Compound  Symmetry  System  Theory  Remark  Result
a-InGaZnO₄  -  O atom (bonded to 2 In and 1 Ga at 1.88 to 2.17 Å), pristine, quenched model 7  r2SCAN with semicore states  such values missed their lab check; a learned potential made the glass  ¹⁷O quadrupolar coupling constant C_Q 6.48 MHz
α-quartz SiO₂  P3₂21  Cr_Si, net spin moment: 3 μB for charge -1, 4 μB for charge -2, metastable defect configuration for charge -2  r2SCAN  one charge would lose its carrier to a band; such energies were too low in their lab check  vertical optical ionization energy, electron to the conduction band, initial charge state -2 1.40 eV; classical (Franck-Condon) emission energy for radiative hole capture at charge -2 5.21 eV
reaction Ru(EtCp)(dmpd)* → Ru(cyclo[C(CHCH3)CHCHCHCH])(dmpd)* + H* on Ru(0001)  -  dmpd: 2,4-dimethylpentadienyl  RPBE//rev-vdW-DF2  an adsorbed state has a lower form, perhaps behind a barrier; the reactant is unbound in this method, so this means little  transition-state energy relative to the adsorbed reactant 0.55 eV
θ-Al₂O₃  -  Vac_O, charge -1, spin 1/2, on the O site with 3 Al at a mean 1.79 Å, about Cs symmetry, nucleus: O with 3 Al at 1.81 to 1.86 Å, 4.18 Å from the atom with the most spin, mean of 2 alike  PBEsol on HSE06 geometries  -  ¹⁷O isotropic hyperfine coupling constant -17.9 MHz; electron–nuclear dipolar coupling constant T for ¹⁷O (A∥ = A_iso + 2T) -3.20 MHz; CQ(¹⁷O) 2.35 MHz; Voronoi spin population of the atom 0.025 electrons